First-principles data

When CuPtCa in Imma is calculated with DFT-r2SCAN (remark: metallic, and in good metals electrons carry most of the heat), the bulk over shear modulus is 2.33, the longitudinal sound speed is 4.32 km/s, the transverse sound speed is 2.25 km/s, the mean sound speed is 2.52 km/s, the Debye temperature is 289 K and the minimum lattice thermal conductivity is 0.73 W/(m K). We ran DFT-r2SCAN on terlinguaite (Hg₂OCl) and found that its bulk over shear modulus is 3.00, its longitudinal sound speed is 2.96 km/s, its transverse sound speed is 1.42 km/s, its mean sound speed is 1.60 km/s, its Debye temperature is 173 K and its minimum lattice thermal conductivity is 0.43 W/(m K). When Sc4PdAl12 in Im-3m is calculated with DFT-r2SCAN (remark: metallic, and in good metals electrons carry most of the heat), the bulk over shear modulus is 1.45, the longitudinal sound speed is 7.35 km/s, the transverse sound speed is 4.40 km/s, the mean sound speed is 4.87 km/s, the Debye temperature is 561 K and the minimum lattice thermal conductivity is 1.3 W/(m K). When PtGdSbO₆ in P312 is calculated with DFT-r2SCAN, the bulk over shear modulus is 2.37, the longitudinal sound speed is 5.59 km/s, the transverse sound speed is 2.91 km/s, the mean sound speed is 3.25 km/s, the Debye temperature is 411 K and the minimum lattice thermal conductivity is 1.1 W/(m K).